RPBE run on Sr2NiGe3 (Fmmm), (010) surface finished: RPBE molecular adsorption energy of N2 = -0.31 eV
RPBE run on Ni8ZnSi2 (Immm), (123) surface finished: RPBE molecular adsorption energy of N2 = -0.54 eV
RPBE run on V2GaC MAX phase(10-10) surface finished: RPBE molecular adsorption energy of N2 = -0.38 eV
RPBE run on FeCo5 (Cmmm), (131) surface finished: RPBE molecular adsorption energy of N2 = -0.09 eV
RPBE run on beta-Mn-type Mo3Al2C(110) surface finished: RPBE molecular adsorption energy of N2 = -0.68 eV
RPBE run on Ga4 La1 Pt6(20-21) surface (No. 187) finished: RPBE molecular adsorption energy of N2 = -0.12 eV
RPBE run on Ir3 Ru4(0001) surface (No. 176) finished: RPBE molecular adsorption energy of N2 = -0.27 eV
RPBE run on Al1 Co1 Ni6(112) surface (No. 123) finished: RPBE molecular adsorption energy of N2 = -0.22 eV
RPBE run on Si2 Ti3(211) surface (No. 127) finished: RPBE molecular adsorption energy of N2 = -1.59 eV
RPBE run on Fe2MoAl (Fm-3m), (110) surface finished: RPBE molecular adsorption energy of N2 = -0.38 eV
RPBE run on C2 Hf1 Ti1(10-14) surface (No. 166) finished: RPBE molecular adsorption energy of N2 = -0.11 eV
RPBE run on Pt1 W1(101) surface (No. 123) finished: RPBE molecular adsorption energy of N2 = -0.52 eV
RPBE run on Co2 Ni3 Th1(010) surface (No. 65) finished: RPBE molecular adsorption energy of N2 = -0.92 eV
RPBE run on Al4 Ca1 Ir1 Si2(102) surface (No. 123) finished: RPBE molecular adsorption energy of N2 = -0.10 eV
RPBE run on Ga8 Ir1 Zr2(113) surface (No. 123) finished: RPBE molecular adsorption energy of N2 = -0.35 eV
RPBE run on Ge1 Mn2 V1(110) surface (No. 225) finished: RPBE molecular adsorption energy of N2 = -1.05 eV